Computed values

chalcopyrite cadmium silicon arsenide | r2SCAN meta-GGA | net spin moment: 0.0 μB/atom
Al6MoNb in P4/mmm, No. 123 | r2SCAN meta-GGA | net spin moment: 0.0 μB/atom
Cu2InBS4 in I-4 | r2SCAN meta-GGA | net spin moment: 0.0 μB/atom
In5NiCa in P4/mmm, No. 123 | r2SCAN meta-GGA | net spin moment: 0.0 μB/atom